Computed values

Q: What does rev-vdW-DF2 give for SiH3 adsorbed on Si-terminated IrSi(011) (axes b < a < c) with 15.3 Si per nm² adsorbed beforehand (slab cell with a surface area of 1.57 nm²) (remark: the layer is metastable)?
A: The shortest bond from adsorbate Si to surface Si is 2.35 Å and the longest Si-H bond length within the adsorbate is 1.50 Å.

Task: estimate the rev-vdW-DF2 result for SiHI2 adsorbed on Ni-terminated δ-Ni2Si(100) (axes b < a < c) precovered with 15.3 Si per nm² (slab cell with a surface area of 1.05 nm²).
Answer: shortest bond from adsorbate Si to surface Si 2.36 Å, longest I-Si bond length within the adsorbate 2.51 Å and Si-H bond length within the adsorbate 1.50 Å

Q: What does rev-vdW-DF2 give for SiH3 adsorbed on Si-terminated NiSi2(111) precovered with 5.2 CH2CHCH2 per nm² (1.15 nm² cell) (remark: the surface itself rearranges; the layer has a lower arrangement that the search missed; the search may have missed a lower arrangement of the layer)?
A: The shortest bond from adsorbate Si to surface Si is 2.38 Å and the longest Si-H bond length within the adsorbate is 1.50 Å.

Q: What does rev-vdW-DF2 give for SiH2CH3* on Si-terminated tetragonal MoSi2(112) with Br* preadsorbed at 6.5 nm⁻² (slab cell with a surface area of 1.24 nm²) (remark: the surface itself rearranges; the layer rearranges into a higher form than its reference, and a lower one may exist; the layer has a lower arrangement that the search missed)?
A: The shortest bond from adsorbate Si to surface Si is 2.37 Å, the C-H bond length within the adsorbate is 1.10 Å, the C-Si bond length within the adsorbate is 1.88 Å and the longest Si-H bond length within the adsorbate is 1.50 Å.

Task: estimate the rev-vdW-DF2 result for the Si2Cl6 adsorbate on the CoSi(100) slab with mixed Co–Si termination and a pre-existing adlayer of 3.4 PF3 units per nm² (slab cell with a surface area of 1.17 nm²).
Answer: shortest bond from adsorbate Si to surface Si 2.44 Å, shortest bond from adsorbate Cl to surface Co 2.25 Å, longest Cl-Si bond length within the adsorbate 2.40 Å and Si-Si bond length within the adsorbate 2.40 Å